Formula  Space group  Case  observed  Method  Remark  m_e* [m₀]
triclinic C10H15N3O8  P1  -  -  DFT-LDA  doubtful  4.34
monoclinic Hg3I3P  Pm  same cell size and shape as Hg3AsI3  -  HSE  -  0.13
rhombohedral Cl6NiSn  R-3  -  -  r²SCAN  -  3.08
tetragonal CaTiO3  I4/mcm  +0.75% uniaxial strain along [110]  -  r²SCAN+D3(BJ)  doubtful  0.83
Al3GaO4  C2  -  -  vdW-DF3-opt2  doubtful  0.93
rhombohedral BeSe7Zn6  R3m  -  -  HSE  -  0.15
ilmenite-type O3TiZn  R-3  ε_biax = +1% in the (0001) plane  -  mBJ  doubtful  3.19
trigonal Na2SSe3Ta2  P3m1  ε_biax = -2% in the (0001) plane  -  HSE  -  0.42
triclinic C10H7N3  P-1  +2.4% biaxial strain parallel to (010), zero out-of-plane strain  -  r²SCAN+D3(BJ)  doubtful  7.75
CsNaZnS2  C2/c  -1.5% uniaxial strain along [100]  -  HSE  -  0.27
monoclinic Bi2CdO4  C2/m  -  -  PBEsol+D3(BJ)  doubtful  0.85
4H-CSi  -  strained +1.2% in shear between [1-100] and [0001]  unstrained CSi (4H, P63mc): electron mass = 0.4 m_e (per valley with 3 valleys, used for Richardson constant on (0001))  GLLB-SC  doubtful  0.36
C16H48Ge4Tl2P2  P-1  -  -  r²SCAN+D3(BJ)  doubtful: the cell isn't fully relaxed  0.56
C6Cl4O2  P21/c  +1.5% biaxial strain in the (001) plane, other dimensions held  -  rVV10  doubtful  3.81
monoclinic FeP4Ru  P2/m  +2% biaxial strain parallel to (001), zero out-of-plane strain  -  rMS-RPBEl  -  1.07
monoclinic S2Sb  C2/m  -  -  GLLB-SC  -  0.70
monoclinic CuSTeY  P21/c  -  -  GGA-PBEsol  -  0.32
rhombohedral BeCd3Se3Te  R3m  -  -  HSE  -  0.14
triclinic Bi4O11Ta2  P-1  -  -  r²SCAN  doubtful: two programs disagree under PBEsol  2.20
YBiO4  I41/amd  -  -  LDA+U  -  0.19
trigonal Cd6S7SeZn2  P3m1  -  -  GGA-PBEsol  -  0.12
trigonal Pt3Si3Ti2Zr  P3m1  -  -  HSE  doubtful: the result may have an error that comes from the set-up or the analysis  0.72
orthorhombic H4PtSr  Immm  -  -  HSE  -  0.30
trigonal Cd3Mg3S4Se2  P3m1  -  -  GGA-PBEsol  -  0.17